cinnabar HgTe
functional: r2SCAN+rVV10 with HSE06 band edges
p-type doping limit above the VBM: -0.04 eV
n-type Fermi-level limit below the conduction band edge: 0.09 eV

CuAuGa2O4 (No. 187)
functional: r2SCAN with HSE06 band edges
remark: only lower bounds
p-type doping limit above the VBM: -0.74 eV
n-type Fermi-level limit below the conduction band edge: 0.76 eV

Sb2S3 (No. 12)
functional: r2SCAN+rVV10 with HSE06 band edges
p-type doping limit above the VBM: 0.59 eV
n-type Fermi-level limit below the conduction band edge: 0.42 eV

RbGe3As3 (No. 62)
functional: r2SCAN+rVV10 with HSE06 band edges
p-type doping limit above the VBM: 0.25 eV
n-type Fermi-level limit below the conduction band edge: 0.34 eV

CaInF5 (C2/c)
functional: r2SCAN with HSE06 band edges
remark: only lower bounds
p-type doping limit above the VBM: 1.26 eV
n-type Fermi-level limit below the conduction band edge: 1.28 eV

Sr2Ge2Se5 (No. 14)
functional: r2SCAN+rVV10 with HSE06 band edges
p-type doping limit above the VBM: 0.33 eV
n-type Fermi-level limit below the conduction band edge: 0.30 eV

InSiTe3 (No. 162)
functional: r2SCAN+rVV10 with HSE06 band edges
p-type doping limit above the VBM: -0.05 eV
n-type Fermi-level limit below the conduction band edge: -0.42 eV

La3YO6 (R-3)
functional: r2SCAN with HSE06 band edges
remark: only lower bounds
p-type doping limit above the VBM: 0.76 eV
n-type Fermi-level limit below the conduction band edge: 0.13 eV

KAg5S3 (No. 190)
functional: r2SCAN with HSE06 band edges
remark: only lower bounds
p-type doping limit above the VBM: -0.04 eV
n-type Fermi-level limit below the conduction band edge: -0.39 eV

inverse spinel MgGa2O4 (Imma)
functional: r2SCAN with HSE06 band edges
p-type doping limit above the VBM: 2.13 eV
n-type Fermi-level limit below the conduction band edge: 0.15 eV

Ag2SnSeS2 (Cmc21)
functional: r2SCAN+rVV10 with HSE06 band edges
p-type doping limit above the VBM: -0.09 eV

Sr2LaGaO5 (No. 69)
functional: r2SCAN with HSE06 band edges
p-type doping limit above the VBM: 1.34 eV
n-type Fermi-level limit below the conduction band edge: 2.20 eV

kermesite (Sb2OS2) (No. 2)
functional: r2SCAN+rVV10 with HSE06 band edges
p-type doping limit above the VBM: 0.77 eV

zinc blende InP
functional: r2SCAN+rVV10 with HSE06 band edges
p-type doping limit above the VBM: -0.44 eV
n-type Fermi-level limit below the conduction band edge: -0.85 eV

Al2GeSe (No. 122)
functional: r2SCAN with HSE06 band edges
p-type doping limit above the VBM: 0.37 eV
n-type Fermi-level limit below the conduction band edge: 0.27 eV

Cd2GeSiP4 (No. 82)
functional: r2SCAN with HSE06 band edges
p-type doping limit above the VBM: 0.01 eV
n-type Fermi-level limit below the conduction band edge: 0.27 eV

BaDy2PdO5 (No. 127)
functional: r2SCAN with HSE06 band edges
remark: only lower bounds
p-type doping limit above the VBM: 0.75 eV

RbH2I3O9 (No. 1)
functional: r2SCAN with HSE06 band edges
p-type doping limit above the VBM: 1.23 eV
n-type Fermi-level limit below the conduction band edge: 2.31 eV

TlTaS3 (Pnma)
functional: r2SCAN with HSE06 band edges
p-type doping limit above the VBM: 0.43 eV
n-type Fermi-level limit below the conduction band edge: -0.14 eV

Sr5Ti2N6 (No. 15)
functional: r2SCAN with HSE06 band edges
p-type doping limit above the VBM: 0.82 eV

La2O2Te (No. 139)
functional: r2SCAN with HSE06 band edges
remark: only lower bounds
p-type doping limit above the VBM: -0.25 eV
n-type Fermi-level limit below the conduction band edge: -0.76 eV

Ba3Ti2O7 (Fmm2)
functional: r2SCAN with HSE06 band edges
remark: only lower bounds
p-type doping limit above the VBM: 1.18 eV
n-type Fermi-level limit below the conduction band edge: -0.81 eV

beta-Ge3N4 (No. 176)
functional: r2SCAN with HSE06 band edges
p-type doping limit above the VBM: 0.36 eV
n-type Fermi-level limit below the conduction band edge: -0.46 eV

AgZn2GaO4 (No. 121)
functional: r2SCAN with HSE06 band edges
p-type doping limit above the VBM: 1.28 eV
n-type Fermi-level limit below the conduction band edge: -0.23 eV